Simulation summary

Calculations on the (11-20) surface of Y4Rh3PtBiTe3 [R3m] with r2SCAN+rVV10 yield a surface energy of 1.46 J/m2. Calculations on RuN₂O₂F₄ [C2/m, no. 12] with optB86b-vdW yield a theoretical density of 3.32 g/cm3 and a decomposition energy ΔEd (compound minus competing phases) of 219 meV/atom. With r²SCAN, we obtain for K6MgBr8 [Fm-3m] a cell volume per atom of 36.8 Å3/atom. Calculations on ordered BaHf₀.₃₇₅Zr₀.₆₂₅O₃ [Pm3̄m, no. 221] with r²SCAN yield an E_f of -3.63 eV/atom. Calculations on the La₄Hf₃O₁₂ (0001) surface [R3̄, no. 148] with r²SCAN yield a surface energy of 1.03 J/m2. Calculations on V₃O₇ [Pmm2, no. 25] with r2SCAN+U+rVV10 yield an E_f of -2.26 eV/atom. Measurements on V3O7 (C2/c) find a formation enthalpy of -2327.9 kJ/mol (298 K). Calculations on Bi3SbSe3 [P21/m] with r2SCAN+rVV10 yield a shear modulus G of 16 GPa and a modulus of elasticity in tension of 40 GPa. With Boltzmann equation in PET-OMat, on a structure that the potential relaxed and DFT didn't, we obtain for CuZnO₂ [P4₂/mmc, no. 131] (temperature: 300) a mean frequency-normalised phonon linewidth at 300 K from MLIP-based Boltzmann transport of 1.52 %, an off-diagonal fraction κOD/κL at 300 K (phonon Boltzmann transport, MLFF) of 1.80 %, a four-phonon scattering fraction for heat-carrying phonons at 300 K (BTE, MLIP) of 13.6 % and a cutoff MFP giving half of the total lattice thermal conductivity at 300 K by the BTE with a machine-learned force field of 33.4 nm.